crystal & symmetry & functional & bulk modulus K [GPa] \\
\hline
Ba$_{5}$As$_{2}$O$_{2}$ & #46 & r2SCAN+rVV10 & 43 \\